DFT results

| Formula | Symmetry | Case | Functional | Distance from the Mn atom to its nearest neighbour, N (charge +3) [Å] | Distance from the Mn atom to its nearest neighbour, N (charge +2) [Å] | Distance from the Mn atom to its nearest neighbour, N (charge +1) [Å] | Distance from the Mn atom to its nearest neighbour, B (charge -1) [Å] |
|---|---|---|---|---|---|---|---|
| Al7BN8 | Cm | interstitial Mn, an ordered alloy | HSE | 1.95 | 1.90 | 1.92 | 1.71 |